Simulation summary

r2SCAN ΔSCF on r2SCAN+rVV10 geometries predicts that an O atom (bonded to C, and to Hf of the surface) of intact adsorbed EtCOOH on hydroxylated monoclinic HfO2 (-111) facet with 2.3 terminal OH and 2.3 μ-OH groups per nm² (surface concentration Γ = 0.76 nm⁻²) (remark: not checked against measurements; at best metastable, as a reacted form is lower) has a core-level O 1s binding-energy shift (relative to O bonded to C in gaseous EtCOOH) of -0.60 eV, an initial-state part of the O 1s shift (relative to O bonded to C in gaseous EtCOOH) of 1.00 eV and a final-state (screening) part of the O 1s shift (relative to O bonded to C in gaseous EtCOOH) of -1.60 eV. r2SCAN ΔSCF on r2SCAN+rVV10 geometries gives an O atom (bonded to H and C; donating an H bond to O) of intact adsorbed acetic acid on Ir(111) with a quarter monolayer of O adsorbed at fcc hollows in a (2×2) pattern (surface concentration Γ = 0.98 nm⁻²) (remark: not checked against measurements; at best metastable, as a reacted form is lower) an O 1s core-electron binding energy shift (ΔCEBE) from the O with bonded neighbours H and C in AcOH vapour, once the pre-adsorption work function is added to the surface value of -1.25 eV, an initial-state part of the O 1s shift (relative to O bonded to H and C in gaseous AcOH, after adding the adsorbate-free surface's work function) of 1.33 eV and a final-state (screening) part of the O 1s shift (relative to O bonded to H and C in gaseous AcOH, after adding the adsorbate-free surface's work function) of -2.58 eV. r2SCAN ΔSCF gives an O atom (neighbours Ga at 1.85 Å (which has 5 O), Zn at 1.88 Å (4 O), In at 2.09 Å (5 O); 2.77 Å from the defect) at an O vacancy holding one H (charge -1; as H on metal; the missing O was bonded to 2 In and 1 Ga; nearest metals Ga at 1.9 Å, In at 2.0 Å, In at 2.2 Å, Zn at 3.3 Å and Zn at 3.4 Å) in low-density a-InGaZnO4 model with ρ = 4.75 g·cm⁻³ (remark: not checked against measurements; a learned potential made the glass; the structure isn't a minimum in HSE06; metals trap two of the electrons, and in HSE06 such forms are almost never as stable as charge +1; without the cell's charged background, about 0.2 eV higher per unit of positive charge) an O 1s binding energy relative to the average for oxygen in the defect-free film of -0.64 eV. r2SCAN ΔSCF on HSE06 geometries gives an O atom (bonded to 1 Si at 1.66 Å and 2 Hf at 2.18 to 2.26 Å; 2.1 Å from the defect's centre; 0.1 Å into the amorphous SiO2 from the interface) at an O vacancy (charge +2; 0.5 Å into the monoclinic HfO2 from the interface) in a stack of (001)-oriented monoclinic HfO2 on amorphous SiO2 (remark: atoms' shifts narrowly missed their lab check; one small model of the interface; atoms move off their sites; includes this model's interface dipole) a ΔE_B(O 1s) relative to the average inside defect-free monoclinic HfO2 of 1.89 eV.